When HCOOH on Ir(211) at an initial Cp coverage of 1.6 nm⁻² (1.82 nm² of surface per periodic cell) is calculated with r2SCAN+rVV10//rev-vdW-DF2 (remark: the same calculation in rev-vdW-DF2 missed its lab check on clean surfaces), the adsorption energy E_ads (negative = bound) is -1.29 eV.

We ran RPBE//rev-vdW-DF2 on Ru(CO)4 on the Al/Ru-terminated (110) surface of RuAl (remark: the same calculation in rev-vdW-DF2 missed its lab check; a bond is so stretched that an adsorbate may be little more than its pieces; a ligand is bound by another atom than usual) and found that its adsorption energy E_ads (negative = bound) is -3.10 eV and its formation energy (reference phases: Ru(s), CH4(g), H2O(g), H2(g)) is 5.75 eV.

We ran optB88-vdW//rev-vdW-DF2 on CH3CH2OH adsorbed on the (0001) surface of Ru precovered with 3.1 Me-amd per nm² (1.59 nm² cell, Me-amd: N,N'-dimethylacetamidinate) (remark: the same calculation in rev-vdW-DF2 missed its lab check on clean surfaces) and found that its adsorption energy E_ads (negative = bound) is -0.53 eV.

We ran optB88-vdW//rev-vdW-DF2 on BH3 adsorbed on Rh(111) precovered with 11.9 F per nm² (1.01 nm² cell) (remark: the same calculation in rev-vdW-DF2 missed its lab check on clean surfaces) and found that its adsorption energy E_ads (negative = bound) is -0.89 eV and its change in adsorbate binding energy from the clean surface (positive = weakened, negative = strengthened) is 1.55 eV.

We ran RPBE-D3//r2SCAN+rVV10 on ZrCl4 on a Ge(100)-(2×1) slab whose dimers each hold one SH and one H, with all SH on the same side of the row (undissociated, 0.78 molecules/nm²) (remark: not checked against measurements) and found that its adsorption energy (negative if bound) is -0.65 eV.

We ran RPBE-D3//r2SCAN+rVV10 on MeSH adsorbed on bare monoclinic HfO2(-111) (undissociated, 0.76 molecules/nm²) (remark: not checked against measurements; at best metastable, as a reacted form is lower in r2SCAN+rVV10) and found that its adsorption energy (negative if bound) is -0.94 eV.

When MoF5 adsorbed on Mo(110) precovered with 14.3 Zn per nm² (1.12 nm² cell) is calculated with optB88-vdW//rev-vdW-DF2 (remark: the same calculation in rev-vdW-DF2 missed its lab check on clean surfaces), the adsorption energy E_ads (negative = bound) is -1.41 eV.

We ran rev-vdW-DF2 on RhCl3 adsorbed on Al/Rh-terminated RhAl(110) precovered with 11.9 H per nm² (1.01 nm² cell) (remark: this method missed its lab check on clean surfaces; it may split as it lands) and found that its adsorption energy E_ads (negative = bound) is -4.60 eV.